Simulation summary

1. alpha-aluminum oxide (R-3c), oxygen vacancy next to hydrogen in an interstitial position (V_O–H_i), most favourable atomic arrangement for each defect charge: HSE06 (remark: not checked against measurements) change in formation energy at a hydrostatic volume change of -1.5% (charge -1, Fermi level at the valence band top) 105 meV, change in formation energy at a hydrostatic volume change of +1.5% (charge -1, Fermi level at the valence band top) -116 meV, change in formation energy at -2% biaxial strain in the (001) plane (charge -1, Fermi level at the valence band top) 314 meV, change in formation energy at +2% biaxial strain in the (001) plane (charge -1, Fermi level at the valence band top) -586 meV, change in formation energy at -1% strain under uniaxial stress along [100] in the most favourable orientation (charge -1, Fermi level at the valence band top) -29 meV, change in formation energy at +1% strain under uniaxial stress along [100] in the most favourable orientation (charge -1, Fermi level at the valence band top) -168 meV
2. Cl adatom defect in free-standing monolayer MoSe2 (2H phase): rev-vdW-DF2 (remark: such values missed their lab check) transition level above valence band (+1/0) -0.10 eV, transition level below conduction band (+1/0) 1.59 eV, transition level relative to the vacuum level (+1/0) -5.63 eV, transition level above valence band (0/-1) 0.59 eV, transition level below conduction band (0/-1) 0.90 eV, transition level relative to the vacuum level (0/-1) -4.94 eV
3. Sn_3/α-cristobalite SiO2(101) with 4.9 single Si–OH groups per nm², unreacted with the surface: PBEsol (remark: the same calculation in r2SCAN+rVV10 missed its lab check; may include a change of the surface itself; the flat form isn't level) energy of the heaped or upright form less the flat-lying form -0.01 eV
4. MoS2 (monolayer) after 1:2 replacement of sulfur by oxygen (2.9 S nm⁻² replaced), removal of one surface atom as MoO3(g), surface unit cell of 1.40 nm²: rev-vdW-DF2//r2SCAN+rVV10 (remark: not checked against measurements; a rebuilt layer, which a real surface needn't reach; an upper bound; its electronic state is in doubt; this coverage is unstable against its neighbours, or a lower structure was missed) removal energy (at the easiest site found, with any ligands taken from the surface) 4.79 eV
5. cubic molybdenum (Im-3m), tungsten–vacancy pair moving on the molybdenum sublattice, path: the lowest for long-range travel: RPBE migration barrier 1.49 eV
6. the aqueous cleavage of the Ti-N bond of Ti(OH)3-NH2 (a cluster model of the oxidised surface of a nitride of Ti) by H3PO4, 3 further explicit waters, etchant at 1 mol/L, a path on which the metal first binds the new group: ωB97M-V/SMD//B3LYP-D4 (remark: this method missed its lab check; includes the metal's uptake of water; the metal may hold too few waters) electronic energy of the reactant complex relative to the separated reactants -94.8 kJ/mol, electronic energy of the first transition state relative to the separated reactants (Ti-O forms) -90.1 kJ/mol, electronic energy of the first intermediate relative to the separated reactants (with the bond whole and a new group other than water on the metal) -121.4 kJ/mol, electronic energy of the second transition state relative to the separated reactants (Ti-O forms) -93.7 kJ/mol, electronic energy of the second intermediate relative to the separated reactants (with the bond whole and a new group other than water on the metal) -126.2 kJ/mol, electronic energy of the third transition state relative to the separated reactants (Ti-N breaks and H transfer) -69.3 kJ/mol
7. an isolated pair of neutral Co and Zr atoms, lowest electronic state found, spin-unrestricted: scalar-relativistic r2SCAN net number of unpaired spins (1.5 Å apart) 1, net number of unpaired spins (1.6 Å apart) 1, net number of unpaired spins (1.8 Å apart) 1
8. gas-phase reaction Cu(OiPr) → Cu(OH) + propene: r2SCAN-D4//PBE0-D3(BJ) (remark: not checked against measurements) reaction enthalpy at 298 K 69.2 kJ/mol
9. perovskite modification of CaGeO3, Pnma, fully optimized at zero pressure: r2SCAN+rVV10 (remark: not checked against measurements) effective coordination number of Ge 6, largest displacement of Ge from its ideal site 0.00 Å, largest displacement of O from its ideal site 0.38 Å
10. one Cl atom filling a monovacancy 2.2 Å beneath the W(110) surface: RPBE on rescaled rev-vdW-DF2 geometries (remark: the same calculation in rev-vdW-DF2 missed its lab check on pure metals) substitution energy (Cl taken from gaseous HCl minus ½ H2, W returned to solid W) 5.25 eV, segregation energy (from the like site 4.4 Å deep, negative if this site is favored) -0.24 eV
11. cubic yttrium sesquioxide (#206), Mn substituting for Y, Wyckoff 8a site, 6-fold coordinated by O, mean neighbour distance 2.28 Å: DD-RSH-CAM (remark: this charge state isn't settled) distance from the Mn atom to its nearest neighbour, O (charge +4) 1.80 Å, displacement of the Mn atom from the lattice site (charge +4) 0.41 Å, distance from the Mn atom to its nearest neighbour, O (charge +1) 1.99 Å, displacement of the Mn atom from the lattice site (charge +1) 0.00 Å, distance from the Mn atom to its nearest neighbour, O (charge 0) 2.01 Å, displacement of the Mn atom from the lattice site (charge 0) 0.00 Å
12. rock-salt magnesium oxide, titanium in an interstitial position (Ti_i): HSE06 (remark: a lower state may be missing; a further charge may be stable; this method missed its lab check) lowest stable charge 0.00 e
13. cleavage of the Ge–O bond by aqueous OH⁻ in the Ge(OH)2F-OGe(OH)3 cluster model of GeO2, 3 added explicit waters, c(etchant) = 1 mol/L, along the associative path: r2SCAN-D4/SMD//B3LYP-D4 (remark: this method missed its lab check; the change with temperature is unreliable) log10 of the Eyring rate per bond in s⁻¹ (80 °C, 1 mol/L of etchant) 5.1
14. low-density a-InGaZnO4 (ρ = 5.24 g/cm³), O atom (bonded to 1 In, 1 Ga and 2 Zn; 2.83 Å from the defect) at interstitial H (charge -1; as a hydroxyl; nearest metals Ga at 2.5 Å, In at 2.6 Å, In at 2.8 Å, In at 2.8 Å and In at 3.1 Å): HSE06 on r2SCAN geometries (remark: such values missed their lab check; a learned potential made the glass; metals trap two of the electrons, and in HSE06 such forms are almost never as stable as charge +1) quadrupole coupling C_Q of ¹⁷O 3.36 MHz
15. a 5-atom Mo cluster on bare C54-TiSi2(001), unreacted with the surface: r2SCAN+rVV10 (remark: this method missed its lab check; rests on an intact structure that is metastable against reacting with the surface; the thin slab distorts; the surface is metastable, as it has a lower form) energy of the heaped or upright form less the flat-lying form -0.14 eV
16. reaction of Zn(C2H5)2 with HCOOH to form Zn(C2H5)(HCOO) and C2H6 in the gas phase: transition-state theory with Eckart tunneling on ωB97M-V//ωB97X-D3(BJ) (remark: this method missed its lab check on rates) log10 of the rate constant in cm³ molecule⁻¹ s⁻¹ (100 °C, high-pressure limit) -14.8, log10 of the rate constant in cm³ molecule⁻¹ s⁻¹ (200 °C, high-pressure limit) -14.8, log10 of the rate constant in cm³ molecule⁻¹ s⁻¹ (300 °C, high-pressure limit) -14.8, log10 of the rate constant in cm³ molecule⁻¹ s⁻¹ (400 °C, high-pressure limit) -14.7
17. the reaction C2H6* → 2 CH3* on Al/Ir-terminated IrAl(110): harmonic transition-state theory on RPBE//rev-vdW-DF2 log10 of the backward rate constant in s⁻¹ (300 °C, per site at unit coverages) -10.9, log10 of the reaction probability per collision from the gas (300 °C) -31.3
18. gaseous PtI3⁺, triplet, rearranged, cation of: platinum triiodide: B2GP-PLYP-D3(BJ)//ωB97X-D3(BJ) (remark: the singlet is spin-contaminated, so the true gap is probably about twice this; a ground state's spin is unsure) electronic energy of the singlet relative to the triplet 0.03 eV
19. bare Ru(0001), reaction Hf(NEtMe)4 → C12H31HfN4* + H* (by C-H scission; Hf(NEtMe)4 = tetrakis(ethylmethylamido)hafnium) at a full inhibitor layer of (dimethylamino)trimethylsilane (bound by SiMe3(NMe2) → SiC5H14N* + ½ H2; 1.9 per nm²), less one molecule per cell,, 1.57 nm² cell: optB88-vdW//r2SCAN+rVV10 (remark: not checked against measurements; an unconfirmed saddle; the inhibitors move aside, over an unknown barrier) transition-state energy (relative to the separated reactants) -1.82 eV, activation barrier (from the adsorbed state) 0.51 eV, shift of the transition-state energy by the inhibitor (inhibited less uninhibited surface, each at its best site) 0.80 eV
20. amorphous In-Ga oxide (In:Ga = 3:1), O atom (bonded to 3 In; to 4 In without the defect; 2.87 Å from the defect) at interstitial H (charge -1; as a hydroxyl; nearest metals Ga at 2.5 Å, In at 2.6 Å, In at 2.9 Å, Ga at 3.0 Å and In at 3.1 Å): LAK on r2SCAN geometries (remark: such values missed their lab check; a learned potential made the glass; metals trap two of the electrons, and in HSE06 such forms are almost never as stable as charge +1) quadrupole coupling C_Q of ¹⁷O 4.36 MHz
21. tetragonal (P42/nmc) ZrO2 with Mo on 12.5% of the cation sites and compensating vacancies on 6.25% of the cation sites, stress-free, one quasi-random Zr26Mo4O64 cell: r²SCAN (remark: not checked against measurements; the tetragonal cell is distorted, and is tetragonal only on average) shortest edge of the pseudocubic cell 5.110 Å, middle edge of the pseudocubic cell 5.115 Å, longest edge of the pseudocubic cell 5.215 Å
22. an adlayer of NO on Si-terminated TaSi2(10-12), 1.53 nm² cell: r2SCAN+rVV10//rev-vdW-DF2 (remark: not checked against measurements; the surface itself rearranges; at best metastable in rev-vdW-DF2; may be too high, as it was run without spin) mean adsorption energy per adsorbate (negative if bound) (5.2 per nm²) -2.56 eV, mean adsorption energy per adsorbate (negative if bound) (6.5 per nm²) -2.51 eV
23. β-Si3N4(0001) with 6.0 NH2/nm² and 6.0 NH/nm², band of the antisymmetric N-H stretch of NH2 bonded to Si (2 modes per cell) at the reacting site after the step N-MoF5* + NH3 → N-MoF4(NH2)* + HF (earlier: MoF6 binds at N-H and loses F as HF; one surface proton had also moved), 1.5 nm² supercell: PBEsol (remark: such values missed their lab check in r2SCAN+rVV10; the product may have lower forms) harmonic wavenumber (intensity-weighted mean) 3512 cm-1
24. F-covered Si(111) with one adatom bound to each topmost Si, etch step (*Si)3SiF + H2O(g) → (*Si)2SiF(OH) + *SiH (H2O breaking the Si-Si back bond), 1.15 nm² supercell: transition-state theory on rev-vdW-DF2//r2SCAN+rVV10 (remark: r2SCAN+rVV10 missed its lab check on barriers) log10 of the rate of crossing the barrier in s⁻¹ (from the gas at 1 Torr, per free site, 25 °C) -16.5, log10 of the rate of crossing the barrier in s⁻¹ (from the gas at 1 Torr, per free site, 250 °C) -8.5, log10 of the rate of crossing the barrier in s⁻¹ (from the gas at 1 Torr, per free site, 600 °C) -4.1, log10 of the rate constant of crossing the barrier in s⁻¹ (from the adsorbed state, 25 °C) -9.9, log10 of the rate constant of crossing the barrier in s⁻¹ (from the adsorbed state, 250 °C) -0.8
25. tetragonal In3 Mg1 Sr1 (I-4m2), geometry optimized at the r²SCAN level: r2SCAN + Boltzmann transport with a constant mean free path (remark: this method missed its lab check; the bands' parts of the mean Hall coefficient nearly cancel, so unequal scattering could change even its sign; so anisotropic that a polycrystal's value can lie far from the mean) ordinary weak-field Hall coefficient at 295 K (negative if electron-like) (field along a) 0.258 ×10⁻¹⁰ m³/C, ordinary weak-field Hall coefficient at 295 K (negative if electron-like) (field along c) -0.465 ×10⁻¹⁰ m³/C, ordinary weak-field Hall coefficient at 295 K (negative if electron-like) (averaged over directions) 0.017 ×10⁻¹⁰ m³/C
26. reaction W(N(CH3)2)2* → W(CH3NCH2)(N(CH3)2)* + H* on Si-terminated tetragonal WSi2(112): r2SCAN+rVV10//rev-vdW-DF2 (remark: this method puts whole depositions too far uphill) reaction energy (each species adsorbed separately) -0.35 eV
27. gaseous RhF: ωB97M-V//PBE0-D3(BJ) (remark: spin-orbit coupling is treated only roughly; the program warned about an electronic state) energy of the broken-symmetry singlet relative to the triplet 18.3 kJ/mol
28. ferroelectric orthorhombic hafnia, arsenic atom occupying an oxygen lattice site (As_O), 4a site, nearest neighbours 3 Hf + 1 O, d_avg = 2.21 Å: HSE06 distance from the As atom to its nearest neighbour, Hf (charge 0) 2.42 Å, displacement of the As atom from the lattice site (charge 0) 0.46 Å, distance from the As atom to its nearest neighbour, Hf (charge -1) 2.47 Å, displacement of the As atom from the lattice site (charge -1) 0.52 Å
29. gas-phase reaction CoCp(CO)2 + SiH(NH2)3 → CoH(CO)2 + Si(NH2)3(cyclo[CHCHCHCHCH]), second reactant: a molecular model of a hydride on nitride; surface modeled: silicon nitride: transition-state theory with Eckart tunneling on ωB97M-V//ωB97X-D3(BJ) (remark: not checked against measurements; another of the model's groups binds in the highest saddle, which may lie too low; needs a change of spin, so may be far slower) log10 of the reaction probability per collision (100 °C, triplet path, high-pressure limit) -22.5, log10 of the reaction probability per collision (200 °C, triplet path, high-pressure limit) -18.9, log10 of the reaction probability per collision (300 °C, triplet path, high-pressure limit) -16.6, log10 of the reaction probability per collision (400 °C, triplet path, high-pressure limit) -15.0
30. Ag + Ta system (two neutral atoms in free space), lowest-energy state found, with respect to the isolated atoms: scalar-relativistic PBE0 (remark: not checked against measurements; lacks spin-orbit coupling, which matters here) interaction energy (1.1 Å apart) 151.6 eV, interaction energy (1.2 Å apart) 96.00 eV, interaction energy (1.3 Å apart) 61.11 eV, interaction energy (1.4 Å apart) 39.05 eV, interaction energy (1.5 Å apart) 24.99 eV, interaction energy (1.6 Å apart) 15.93 eV
31. gas-phase dissociation TaF5(SMe2)⁺ (in loosely held pieces) → TaF4(SMe2)⁺ + F: ωB97M-V//ωB97X-D3(BJ) (remark: not checked against measurements) dissociation energy at 0 K 3.37 eV
32. 4H-silicon carbide (P63mc), hydrogen in an interstitial position (H_i), net magnetization 0 μB (q = +1), 1 μB (q = 0): HSE06 (remark: one charge is never the lowest (negative U); from an extrapolated curve; such values missed their lab check) relaxation energy (charge 0, from the geometry of charge +1) 1.40 eV